First-principles data

| compound | symmetry | system | functional | remark | result |
|---|---|---|---|---|---|
| tetragonal YRh2GaGe | P4/nmm, #129 | - | r2SCAN meta-GGA | - | lowest optical phonon frequency at Γ (imaginary shown as negative) 58.25 cm⁻¹ |
| orthorhombic BeLi2GeSe4 | Ama2, #40 | - | MACE-MPA-0 (machine-learned potential) | doubtful: it relaxed to a cell whose proportions differ from the given one's by over 8% | lowest optical phonon frequency at Γ (imaginary shown as negative) 43.33 cm⁻¹ |
| orthorhombic Ag2FeGeSe4 | Pmn21, #31 | - | PET-OMat-S (machine-learned potential) | not the ground state | lowest optical phonon frequency at Γ (imaginary shown as negative) 29.44 cm⁻¹ |
| tetragonal Hf3Ti3Ni4Zn2 | I4mm, #107 | I4mm site ordering, fraction of unlike pairs = 78% | PET-OMat-S (machine-learned potential) | - | lowest optical phonon frequency at Γ (imaginary shown as negative) -57.79 cm⁻¹ |
| tetragonal CsRb2TcO4 | I-42m, #121 | - | DFT (PBEsol) | - | lowest optical phonon frequency at Γ (imaginary shown as negative) 44.57 cm⁻¹ |
| monoclinic C2H6Br2SSe | P21/c, #14 | - | rVV10 | - | lowest optical phonon frequency at Γ (imaginary shown as negative) 12.60 cm⁻¹ |
| monoclinic C5H10N2O6 | P21, #4 | at a pressure of 2 GPa | r2SCAN+D3(BJ) | - | lowest optical phonon frequency at Γ (imaginary shown as negative) 70.92 cm⁻¹ |
| monoclinic C2N2O6S2 | C2/c, #15 | at a pressure of 6 GPa | SevenNet-0+D3(BJ) (machine-learned potential) | - | lowest optical phonon frequency at Γ (imaginary shown as negative) 71.80 cm⁻¹ |
| cubic Sc2Ni6B | Fm-3m, #225 | - | PET-OMat-S (machine-learned potential) | - | lowest optical phonon frequency at Γ (imaginary shown as negative) 110.2 cm⁻¹ |
| tetragonal Ag2Cu2TiS4 | I-42m, #121 | - | DFT (PBEsol) | - | lowest optical phonon frequency at Γ (imaginary shown as negative) 51.69 cm⁻¹; mean clamped-ion dielectric constant 8.429; isotropically averaged refractive index n(λ → ∞) 2.903 |
| MnTiSb2 | P-3m1 | - | DFT (PBEsol) | - | lowest optical phonon frequency at Γ (imaginary shown as negative) 137.1 cm⁻¹ |
| tetragonal Ba7Bi3N2 | I4/mmm, #139 | - | SevenNet-l3i5 (machine-learned potential) | - | lowest optical phonon frequency at Γ (imaginary shown as negative) -114.2 cm⁻¹ |
| tetragonal ZnAc2O4 | I4/mmm, #139 | - | SevenNet-0 (machine-learned potential) | - | lowest optical phonon frequency at Γ (imaginary shown as negative) -68.33 cm⁻¹ |
| Sn7Se6Te | C2/m | - | PET-OMat-S (machine-learned potential) | - | lowest optical phonon frequency at Γ (imaginary shown as negative) -36.90 cm⁻¹ |
| orthorhombic ordered Sn0.1Ge0.3Si0.6 | Imm2, #44 | - | DFT (PBEsol) | - | lowest optical phonon frequency at Γ (imaginary shown as negative) 51.75 cm⁻¹ |
| tetragonal yttrium oxyfluoride | - | at the lattice parameters of PuOF | r2SCAN meta-GGA | - | lowest optical phonon frequency at Γ (imaginary shown as negative) -41.23 cm⁻¹ |
| monoclinic Ca2Ag2MnNi7 | Pm, #6 | - | MACE-MPA-0 (machine-learned potential) | - | lowest optical phonon frequency at Γ (imaginary shown as negative) 82.84 cm⁻¹ |
| C15 ScNi2 | - | at a pressure of 5 GPa | AM05 | - | lowest optical phonon frequency at Γ (imaginary shown as negative) 119.0 cm⁻¹ |
| tetragonal ordered Hf0.75Zr0.25O2 | I-42m, #121 | (001) plane strained biaxially by +1% | r2SCAN meta-GGA | - | lowest optical phonon frequency at Γ (imaginary shown as negative) 36.16 cm⁻¹; mean clamped-ion dielectric constant 4.826; isotropically averaged refractive index n(λ → ∞) 2.197; double refraction (ne − no) -0.135 |
| orthorhombic CsCuZnSe2 | Cmme, #67 | - | MACE-MPA-0 (machine-learned potential) | - | lowest optical phonon frequency at Γ (imaginary shown as negative) -29.40 cm⁻¹ |
| monoclinic C2H6Zn | P21/c, #14 | at a pressure of 8 GPa | DFT-LDA | - | lowest optical phonon frequency at Γ (imaginary shown as negative) 72.16 cm⁻¹ |
| cubic SrGeBr6 | Fm-3m, #225 | - | rev-vdW-DF2 | - | lowest optical phonon frequency at Γ (imaginary shown as negative) -44.39 cm⁻¹ |
| cubic AgPdSn | F-43m, #216 | - | PET-OMat-S (machine-learned potential) | - | lowest optical phonon frequency at Γ (imaginary shown as negative) 110.6 cm⁻¹ |
| tetragonal ordered W0.6Mo0.4Ru | P4/mmm, #123 | - | DFT (PBEsol) | - | lowest optical phonon frequency at Γ (imaginary shown as negative) 55.55 cm⁻¹ |